Task: estimate the DFT (PBEsol) result for LiScSn2O6 (lithium scandium tin oxide) (R3) (+2.4% [0001] uniaxial strain).
Answer: volume 11.6 A^3/atom

Task: estimate the HSE06 hybrid DFT result for ZnHgTe2 (zinc mercury telluride) (P3m1).
Answer: volume 32.2 A^3/atom

Q: What does r2SCAN meta-GGA give for SnCd5Se5Te (P3m1) (remark: doubtful)?
A: The volume is 24.5 A^3/atom.

Q: What does DFT (PBEsol) give for KSr2O6I (R-3) (+1.5% biaxial strain in the (11-20) plane)?
A: The volume is 15.6 A^3/atom.

Q: What does DFT (PBEsol) give for ZrTaC2 (zirconium tantalum carbide) (P4mm)?
A: The volume is 11.8 A^3/atom.

Task: estimate the HISS result for Sc2SnP (Cmcm).
Answer: volume 21.2 A^3/atom

Q: What does vdW-DF-cx give for Rh2In3 intermetallic (P-3m1)?
A: The volume is 19.0 A^3/atom.

Task: estimate the PET-MAD-S 1.6 (machine-learned potential) result for ZrRhPdAu intermetallic (Pmmm) (+0.8% [010] uniaxial strain).
Answer: volume 16.4 A^3/atom